Q: What does PBEsol give for a (010) slab of ScNbP (space group Pnma) (film thickness 5.3 Å)?
A: The surface energy per unit area is 2.29 J/m².

Q: What does LDA give for a (11-20) slab of Cd4ZnSeTe4 (space group R3m) (film thickness 8.9 Å) (remark: doubtful: it includes the strain energy of another functional's geometry)?
A: The surface energy per unit area is 0.37 J/m².